DFT results

1. monoclinic In₃Ga₂AlN₆ (space group Cm), at 8 GPa: PBE lattice parameter a 12.23 angstrom, cell parameter along the b axis 3.312 angstrom, unit-cell parameter c 7.957 angstrom, ρ_calc 6.349 g/cm^3, average nearest-neighbour interatomic distance 1.984 angstrom, shortest Al–neighbor distance in the first coordination shell 1.882 angstrom